Computed values

Task: estimate the SevenNet-0 (machine-learned potential) result for a (11-20)-oriented As₂Ga₅PSb₂ surface (space group R3m, no. 160) (4.1 Å thick).
Answer: surface formation energy 0.35 J/m2

Task: estimate the DFT (PBEsol) result for a Cl substitutional on S (Cl_S) (site 3 of 3) in Mg₄S₃Te (space group P3m1, no. 156) (16.7% Cl substitution) (remark: doubtful).
Answer: total magnetic moment per cell 0.224 μ_B and maximum local spin moment 0.027 μ_B

Task: estimate the DFT (r2SCAN) result for a (0 1 0)-oriented Cd₃SSe₂ surface (space group Imm2, no. 44) (19.1 Å thick) (remark: doubtful: it includes the strain energy of another functional's geometry).
Answer: surface formation energy 0.36 J/m2

Task: estimate the DFT (PBEsol) result for CN₃Zr₄ (space group Pm-3m, no. 221).
Answer: theoretical density 7.234 g cm⁻³, mean nearest-neighbour (NN) spacing 2.291 Å, lattice parameter along the a axis 4.581 Å, average distance between N and its 6 nearest neighbours 2.291 Å and average distance between C and its 6 nearest neighbours 2.291 Å

Q: What does PET-OMat-S (machine-learned potential) give for Co₃Ni₂Pt₂ (space group I4/mmm, no. 139)?
A: The Hill shear modulus is 94.63 GPa, the isotropic Young's modulus in the Voigt–Reuss–Hill (VRH) scheme is 245.3 GPa, the elastic tensor component C11 is 355.0 GPa, the elastic tensor component C12 is 105.6 GPa, the elastic tensor component C13 is 160.8 GPa and the elastic tensor component C33 is 249.7 GPa.

Q: What does DFT (PBEsol) give for a (1 0 0)-oriented HfNiSi₂ surface (space group Pmn2₁, no. 31) (5.7 Å thick)?
A: The calculated bandgap is 0.00 eV.

Q: What does DFT-LDA give for a (11-20)-oriented Co₂Pd surface (space group P-3m1, no. 164) (6.4 Å thick)?
A: The mean nearest-neighbour (NN) spacing is 2.362 Å, the film thickness (nucleus to nucleus) is 5.359 Å and the shortest interatomic distance is 2.273 Å.

Task: estimate the DFT (PBE) result for a neutral N vacancy defect (Vac_N) (site 2 of 4) in Al₃InN₄ (space group P3m1, no. 156) (32-atom supercell) (remark: doubtful).
Answer: total magnetic moment per cell 0.496 μ_B and maximum local spin moment 0.033 μ_B

Q: What does DFT (r2SCAN) give for a (10-10)-oriented InN₃Sc₂ surface (space group P-3m1, no. 164) (5.6 Å thick)?
A: The electron affinity (EA) is 3.34 eV.

Task: estimate the DFT (PBEsol) result for a (11-20)-oriented AsGaInP surface (space group R3m, no. 160) (4.1 Å thick).
Answer: surface formation energy 0.48 J/m2

Q: What does PBE+D3(BJ) give for an atomically thin sheet of HfTe₂ (hafnium(IV) telluride) (space group P-3m1, no. 164) (3-layer slab)?
A: The mean nearest-neighbour (NN) spacing is 2.872 Å, the vertical height h between the lowest and highest atoms is 16.79 Å and the mean interlayer spacing ⟨d⟩ is 6.595 Å.

Task: estimate the DFT (PBEsol) result for a (3 1 1)-oriented face-centered cubic aluminium surface (10.9 Å thick).
Answer: surface formation energy 1.15 J/m2
In experiments on Al (fcc, Fm-3m), the mean surface energy is 1.169 J/m² (polycrystal, ultrasonic measurement).

Task: estimate the DFT (PBE) result for a (0 1 0)-oriented Au₂BaO₄Pb surface (space group C2/m, no. 12) (9.5 Å thick).
Answer: calculated bandgap 0.00 eV

Task: estimate the DFT (PBEsol) result for an Al substitutional on Si (Al_Si) in 3C-carborundum (1 out of 16) (remark: doubtful).
Answer: total magnetic moment per cell 0.211 μ_B and maximum local spin moment 0.012 μ_B

Q: What does DFT (PBEsol) give for Ca₃MgTe₈ (space group R-3, no. 148)?
A: The ΔE_f is -0.87 eV/atom.

Q: What does hybrid DFT (HSE06) give for the (0 1 0) surface plane of MgGeP₂ (magnesium germanium diphosphide) (space group Pna2₁, no. 33) (12.2 Å thick)?
A: The IP is 5.96 eV.

Task: estimate the DFT (PBE) result for nisbite (nickel diantimonide).
Answer: ΔE_f -0.20 eV/atom
Experimentally, it has a formation enthalpy of -74.1 kJ/mol (ε).

Q: What does DFT (PBE) give for BiIn₄P₃ (space group I4mm, no. 107)?
A: The V/N is 26.3 Å3/atom.

Task: estimate the DFT (PBE) result for KRbAu2 (space group Fm-3m).
Answer: V/N 34.8 Å3/atom

Q: What does DFT (PBEsol) give for a (1 0 0)-oriented theta-aluminum(III) oxide surface (11.6 Å thick) (remark: doubtful: it includes the strain energy of another functional's geometry)?
A: The surface formation energy is 0.73 J/m2.
When Al2O3 (phase not stated) is measured, the mean surface energy is 0.905 J/m² (face).

Task: estimate the DFT (PBE) result for Ge₃Pd₂Pt₄ (space group Amm2, no. 38).
Answer: D(E) averaged from about 0.2 eV below to about 0.2 eV above E_F 0.204 states/eV per atom

Q: What does DFT (r2SCAN) give for an As substitutional on Te (As_Te) in S₃SnTeTi (space group P3m1, no. 156) (1 out of 4)?
A: The D(E) averaged from about 0.4 eV below to about 0.4 eV above E_F is 0.152 states/eV per atom.

Q: What does DFT-LDA give for a (11-20)-oriented C₂SiW surface (space group P6₃mc, no. 186) (7.8 Å thick)?
A: The work function Φ is 4.80 eV.

Task: estimate the SevenNet-l3i5 (machine-learned potential) result for a neutral Hf vacancy defect (Vac_Hf) in a sheet of HfSe₄Zr (relative to the pure elements, supercell of 36 atoms).
Answer: defect formation enthalpy ΔH_f 6.70 eV